Simulation summary

PBEsol on HSE06 geometries run on monoclinic HfO2 (P21/c), tin–titanium defect pair (Sn_Hf–Ti_Hf), charge +1, spin 1/2, about C1 symmetry, nucleus: O with 3 Hf at 2.15 to 2.24 Å and 1 Ti at 2.24 Å, 2.83 Å from the atom with the most spin finished: isotropic part of the ¹⁷O hyperfine tensor = -1.01 MHz, anisotropic ¹⁷O hyperfine coupling constant b (A∥ = a + 2b) = -2.84 MHz, ¹⁷O quadrupole coupling constant = -1.51 MHz, site spin magnetisation (Voronoi-cell integration) = 0.016 electrons